DFT results

Al2Si2O7 [No. 15], point defect Si_{i} by DD-RSH-CAM -> transition level above valence band (+4/+2) 4.51 eV, transition level below conduction band (+4/+2) 5.19 eV, transition level above valence band (+2/0) 6.32 eV, transition level below conduction band (+2/0) 3.37 eV, transition level above valence band (0/-1) 6.93 eV, transition level below conduction band (0/-1) 2.76 eV
Mg3CaGeN4 [No. 8], point defect Li_{Ca} by r²SCAN with HSE06 band edges (remark: further charges may be stable) -> transition level above valence band (0/-1) 0.68 eV, transition level below conduction band (0/-1) 1.65 eV
Sc11Nb3O24 [P1], Sc vacancy, site 1a at 0.02 0.8 0.68 by r²SCAN with HSE06 band edges -> transition level above valence band (+3/+2) 0.38 eV, transition level below conduction band (+3/+2) 4.42 eV, transition level above valence band (+2/0) 1.31 eV, transition level below conduction band (+2/0) 3.48 eV
Sr4As2O [No. 139], point defect Va_{Sr}, 4c site (0, 0.5, 0) by r²SCAN+rVV10 with HSE06 band edges (remark: further charges may be stable) -> transition level above valence band (-1/-2) 0.42 eV, transition level below conduction band (-1/-2) 1.41 eV
ordered Hf0.5Zr0.5O2 [No. 7], La_{Hf}–Ga_{Hf} complex, ordered mixed crystal by HSE (remark: the host may rearrange around Ga_Hf–La_Hf(+1); a lower state of Ga_Hf–La_Hf(+1) may be missing; the host may rearrange around Ga_Hf–La_Hf(0)) -> transition level above valence band (+1/0) 0.52 eV, transition level below conduction band (+1/0) 5.06 eV
Al4BaO7 [No. 62], point defect H_{i} by r²SCAN with HSE06 band edges (remark: further charges may be stable) -> transition level above valence band (+1/-1) 4.23 eV, transition level below conduction band (+1/-1) 1.80 eV
antipolar orthorhombic zirconium oxide, point defect Cr_{Zr} by HSE -> transition level above valence band (+2/+1) 0.21 eV, transition level below conduction band (+2/+1) 5.16 eV, transition level above valence band (+1/0) 0.96 eV, transition level below conduction band (+1/0) 4.42 eV, transition level above valence band (0/-1) 1.64 eV, transition level below conduction band (0/-1) 3.74 eV
ZnSe2O5 (zinc diselenite) [No. 60], point defect C_{O}, 4c site (0, 0.43, 0.25) by r²SCAN with HSE06 band edges (remark: further charges may be stable) -> transition level above valence band (+1/0) 2.30 eV, transition level below conduction band (+1/0) 2.11 eV, transition level above valence band (0/-2) 2.35 eV, transition level below conduction band (0/-2) 2.05 eV
monoclinic hafnium dioxide [No. 14], Zr_{Hf}–Ti_{Hf} complex by HSE -> transition level above valence band (+1/0) 0.29 eV, transition level below conduction band (+1/0) 5.40 eV, transition level above valence band (0/-1) 3.72 eV, transition level below conduction band (0/-1) 1.97 eV, transition level above valence band (-1/-2) 5.27 eV, transition level below conduction band (-1/-2) 0.42 eV
chalcopyrite CdGeP2 [I-42d], Li on Cd's site by HSE -> transition level above valence band (0/-1) 0.02 eV, transition level below conduction band (0/-1) 1.65 eV
AlYBa2Se5 [No. 2], point defect H_{i} by r²SCAN+rVV10 with HSE06 band edges -> transition level above valence band (+1/-1) 1.70 eV, transition level below conduction band (+1/-1) 0.83 eV
olivine-type Mg2SiSe4, point defect F_{Se}, 4c site (0.41, 0.25, 0.26) by r²SCAN with HSE06 band edges -> transition level above valence band (+1/-1) 1.99 eV, transition level below conduction band (+1/-1) 1.08 eV
Ba3V2O18P4 [No. 2], point defect C_{O}, Wyckoff position 2i (0.05, 0.48, 0.13) by r²SCAN with HSE06 band edges (remark: further charges may be stable) -> transition level above valence band (+3/+2) 0.95 eV, transition level below conduction band (+3/+2) 2.27 eV, transition level above valence band (+2/+1) 1.94 eV, transition level below conduction band (+2/+1) 1.28 eV
SnB2O3F2 [P31m], interstitial H by HSE (remark: further charges may be stable) -> transition level above valence band (+1/-1) 3.42 eV, transition level below conduction band (+1/-1) 2.39 eV
hexagonal La2O3 [P-3m1], Sr on La's site by PBE0 (remark: the host may rearrange around Sr_La(+1)) -> transition level above valence band (+1/0) 0.78 eV
YScO3 (yttrium orthoscandate) [No. 62], point defect O_{i} by r²SCAN with HSE06 band edges -> transition level above valence band (+1/0) 0.70 eV, transition level below conduction band (+1/0) 5.63 eV, transition level above valence band (0/-2) 2.41 eV, transition level below conduction band (0/-2) 3.92 eV